DFT results

WTe9O30 [#148], temperature: 300 by HSE06 hybrid DFT -> c-axis κl at T = 300 K obtained by solving the BTE at the HSE06 level 43.20 W/mK
Ga2MgGeN4 [#36], temperature: 300 by HSE06 hybrid DFT -> c-axis κl at T = 300 K obtained by solving the BTE at the HSE06 level 98.59 W/mK